r²SCAN predicts that an O atom (bonded to 1 Ga and 2 Zn; 2.77 Å from the defect) at an O vacancy (charge +2; the missing O was bonded to 1 Ga and 2 Zn; nearest metals Zn at 2.3 Å, Zn at 2.4 Å, Ga at 2.5 Å, Zn at 2.9 Å and Ga at 3.0 Å) in amorphous In-Ga-Zn oxide (In:Ga:Zn = 1:3:6) (remark: not checked against measurements; a learned potential made the glass; without the cell's charged background, about 0.2 eV higher per unit of positive charge; with the core hole its sign may differ) has an initial-state O 1s binding-energy shift (relative to its element's mean in the defect-free film) of -0.04 eV and an initial-state O 1s binding-energy shift (relative to the same atom without the defect) of 0.17 eV.
r²SCAN predicts that an O atom (bonded to 3 Ga; 3.01 Å from the defect) at an O vacancy (charge 0; the missing O was bonded to 3 Ga; nearest metals Ga at 1.7 Å, Ga at 2.2 Å, Ga at 2.2 Å, Ga at 3.4 Å and Ga at 3.5 Å) in amorphous In-Ga-O with In:Ga = 1:5 (remark: not checked against measurements; a learned potential made the glass; includes a lasting rearrangement of the glass; with the core hole its sign may differ) has an initial-state O 1s binding-energy shift (relative to its element's mean in the defect-free film) of -0.73 eV and an initial-state O 1s binding-energy shift (relative to the same atom without the defect) of 0.02 eV.
r²SCAN predicts that an O atom (neighbours Zn at 1.96 Å (which has 4 O), In at 2.06 Å (5 O), In at 2.10 Å (5 O); 2.63 Å from the defect) at an O vacancy (charge 0; the missing O was bonded to 2 Ga and 1 Zn; nearest metals Ga at 1.5 Å, Zn at 1.8 Å, In at 2.5 Å, Ga at 3.0 Å and Zn at 3.2 Å) in amorphous In-Ga-Zn oxide (In:Ga:Zn = 2:3:1) (remark: not checked against measurements; a learned potential made the glass; with the core hole its sign may differ) has an initial-state O 1s binding-energy shift (relative to its element's mean in the defect-free film) of -0.74 eV and an initial-state O 1s binding-energy shift (relative to the same atom without the defect) of -0.49 eV.
r²SCAN predicts that an O atom (bonded to 3 Ga; 3.98 Å from the defect) at an O vacancy holding two H (charge 0; as two H on metals; the missing O was bonded to 3 Ga; nearest metals Ga at 1.8 Å, Ga at 1.9 Å, Ga at 2.0 Å, Ga at 2.8 Å and Ga at 3.2 Å) in glassy Ga<sub>2</sub>O<sub>3</sub> (remark: not checked against measurements; a learned potential made the glass; with the core hole its sign may differ) has an initial-state O 1s binding-energy shift (relative to its element's mean in the defect-free film) of -0.24 eV and an initial-state O 1s binding-energy shift (relative to the same atom without the defect) of 0.04 eV.
r²SCAN gives an O atom (bonded to 3 In and 1 Zn; 3.84 Å from the defect) at an O vacancy holding one H (charge +1; as H on metal; the missing O was bonded to 3 In; nearest metals In at 2.1 Å, In at 2.2 Å, In at 2.9 Å, In at 3.7 Å and In at 3.7 Å) in amorphous multicomponent oxide with In, Ga and Zn cations in a mole ratio of 4:1:1 (remark: not checked against measurements; a learned potential made the glass; without the cell's charged background, about 0.2 eV higher per unit of positive charge; with the core hole its sign may differ) an initial-state O 1s binding-energy shift (relative to its element's mean in the defect-free film) of -0.07 eV and an initial-state O 1s binding-energy shift (relative to the same atom without the defect) of -0.01 eV.
r²SCAN predicts that an O atom (of a hydroxyl; neighbours Zn at 1.91 Å (which has 3 O), Zn at 1.95 Å (4 O); H at 0.968 Å; 0.97 Å from the defect) at interstitial H (charge +1; as a hydroxyl; nearest metals Zn at 2.5 Å, Zn at 2.6 Å, Ga at 3.3 Å, Zn at 3.4 Å and In at 3.4 Å) in low-density non-crystalline InGaZnO<sub>4</sub> (mass density 5.24 g/cm³) (remark: not checked against measurements; a learned potential made the glass; includes a lasting rearrangement of the glass; without the cell's charged background, about 0.2 eV higher per unit of positive charge; with the core hole its sign may differ) has an initial-state O 1s binding-energy shift (relative to its element's mean in the defect-free film) of 0.01 eV and an initial-state O 1s binding-energy shift (relative to the same atom without the defect) of 0.68 eV.
r²SCAN predicts that an O atom (bonded to 1 Ga and 3 Zn; 3.52 Å from the defect) at an O vacancy (charge +2; the missing O was bonded to 4 Zn; nearest metals Zn at 1.6 Å, Zn at 1.9 Å, Zn at 2.2 Å, Zn at 2.5 Å and Zn at 3.1 Å) in amorphous Ga-Zn-O with Ga:Zn = 1:5 (remark: not checked against measurements; a learned potential made the glass; includes a lasting rearrangement of the glass; without the cell's charged background, about 0.2 eV higher per unit of positive charge; with the core hole its sign may differ) has an initial-state O 1s binding-energy shift (relative to its element's mean in the defect-free film) of 0.52 eV and an initial-state O 1s binding-energy shift (relative to the same atom without the defect) of 0.38 eV.
r²SCAN predicts that an O atom (bonded to 2 In and 2 Zn; 3.93 Å from the defect) at an O vacancy holding one H (charge +1; as H on metal; the missing O was bonded to 1 In and 3 Zn; nearest metals Zn at 1.9 Å, Zn at 2.0 Å, In at 2.3 Å, Zn at 2.6 Å and Zn at 3.4 Å) in amorphous In-Zn-O with In:Zn = 1:2 (remark: not checked against measurements; a learned potential made the glass; without the cell's charged background, about 0.2 eV higher per unit of positive charge; with the core hole its sign may differ) has an initial-state O 1s binding-energy shift (relative to its element's mean in the defect-free film) of -0.08 eV and an initial-state O 1s binding-energy shift (relative to the same atom without the defect) of -0.15 eV.
r²SCAN gives an O atom (bonded to 4 In; 3.15 Å from the defect) at an O vacancy (charge 0; the missing O was bonded to 4 In; nearest metals In at 1.4 Å, In at 2.1 Å, In at 2.2 Å, In at 2.5 Å and In at 3.8 Å) in amorphous multicomponent oxide with In, Ga and Zn cations in a mole ratio of 10:1:1 (remark: not checked against measurements; a learned potential made the glass; it may ionize in a larger cell; with the core hole its sign may differ) an initial-state O 1s binding-energy shift (relative to its element's mean in the defect-free film) of -0.10 eV and an initial-state O 1s binding-energy shift (relative to the same atom without the defect) of -0.15 eV.
r²SCAN gives an O atom (bonded to 3 Ga; to 2 Ga without the defect; 2.82 Å from the defect) at an O vacancy holding one H (charge +1; as H on metal; the missing O was bonded to 3 Ga; nearest metals Ga at 1.6 Å, Ga at 1.9 Å, Ga at 3.0 Å, Ga at 3.2 Å and Ga at 3.6 Å) in amorphous Ga-Zn-O with Ga:Zn = 5:1 (remark: not checked against measurements; a learned potential made the glass; includes a lasting rearrangement of the glass; without the cell's charged background, about 0.2 eV higher per unit of positive charge; with the core hole its sign may differ) an initial-state O 1s binding-energy shift (relative to its element's mean in the defect-free film) of -0.14 eV and an initial-state O 1s binding-energy shift (relative to the same atom without the defect) of 0.28 eV.
r²SCAN gives an O atom (bonded to 3 In; 3.24 Å from the defect) at two interstitial H from a split H2 (charge 0; as one H on metal and a hydroxyl; the metals nearest to either H are Zn at 1.6 Å, Zn at 1.7 Å, In at 2.6 Å, Zn at 2.6 Å and In at 2.6 Å) in amorphous In-Zn oxide (In:Zn = 2:1) (remark: not checked against measurements; a learned potential made the glass; with the core hole its sign may differ) an initial-state O 1s binding-energy shift (relative to its element's mean in the defect-free film) of -0.05 eV and an initial-state O 1s binding-energy shift (relative to the same atom without the defect) of 0.19 eV.
r²SCAN predicts that an O atom (bonded to 2 In and 1 Ga; to 2 In and 2 Ga without the defect; 2.57 Å from the defect) at interstitial H (charge -1; as a hydroxyl; nearest metals Ga at 2.4 Å, In at 2.7 Å, Ga at 2.8 Å, Ga at 3.0 Å and Ga at 3.0 Å) in amorphous multicomponent oxide with In, Ga and Zn cations in a mole ratio of 3:2:1 (remark: not checked against measurements; a learned potential made the glass; metals trap two of the electrons, and in HSE06 such forms are almost never as stable as charge +1; without the cell's charged background, about 0.2 eV higher per unit of positive charge; with the core hole its sign may differ) has an initial-state O 1s binding-energy shift (relative to its element's mean in the defect-free film) of -0.73 eV and an initial-state O 1s binding-energy shift (relative to the same atom without the defect) of -0.54 eV.
r²SCAN predicts that an O atom (bonded to 3 In; 3.51 Å from the defect) at an O vacancy (charge +2; the missing O was bonded to 2 In and 1 Ga; nearest metals Ga at 2.1 Å, In at 2.3 Å, In at 2.4 Å, In at 3.4 Å and In at 3.6 Å) in amorphous In-Ga-O with In:Ga = 2:1 (remark: not checked against measurements; a learned potential made the glass; without the cell's charged background, about 0.2 eV higher per unit of positive charge; with the core hole its sign may differ) has an initial-state O 1s binding-energy shift (relative to its element's mean in the defect-free film) of -0.18 eV and an initial-state O 1s binding-energy shift (relative to the same atom without the defect) of 0.15 eV.
r²SCAN predicts that an O atom (bonded to 4 In; 3.31 Å from the defect) at interstitial H (charge +1; as a hydroxyl; nearest metals In at 2.5 Å, In at 2.6 Å, Zn at 2.6 Å, In at 2.7 Å and Zn at 2.7 Å) in amorphous multicomponent oxide with In, Ga and Zn cations in a mole ratio of 5:1:3 (remark: not checked against measurements; a learned potential made the glass; without the cell's charged background, about 0.2 eV higher per unit of positive charge; with the core hole its sign may differ) has an initial-state O 1s binding-energy shift (relative to its element's mean in the defect-free film) of 0.32 eV and an initial-state O 1s binding-energy shift (relative to the same atom without the defect) of 0.27 eV.
r²SCAN gives an O atom (bonded to 1 In, 1 Ga and 2 Zn; 3.59 Å from the defect) at an O vacancy (charge 0; the missing O was bonded to 1 In and 2 Ga; nearest metals Ga at 1.1 Å, Ga at 1.7 Å, In at 2.6 Å, In at 3.0 Å and Zn at 3.3 Å) in amorphous In-Ga-Zn oxide (In:Ga:Zn = 2:1:1) (remark: not checked against measurements; a learned potential made the glass; with the core hole its sign may differ) an initial-state O 1s binding-energy shift (relative to its element's mean in the defect-free film) of 0.48 eV and an initial-state O 1s binding-energy shift (relative to the same atom without the defect) of 0.29 eV.
r²SCAN gives an O atom (bonded to 2 In and 2 Zn; 2.92 Å from the defect) at an O vacancy (charge +2; the missing O was bonded to 2 In, 1 Ga and 1 Zn; nearest metals Zn at 2.0 Å, Ga at 2.5 Å, In at 2.6 Å, In at 2.7 Å and Ga at 2.8 Å) in amorphous multicomponent oxide with In, Ga and Zn cations in a mole ratio of 2:1:2 (remark: not checked against measurements; a learned potential made the glass; without the cell's charged background, about 0.2 eV higher per unit of positive charge; with the core hole its sign may differ) an initial-state O 1s binding-energy shift (relative to its element's mean in the defect-free film) of 0.18 eV and an initial-state O 1s binding-energy shift (relative to the same atom without the defect) of 0.23 eV.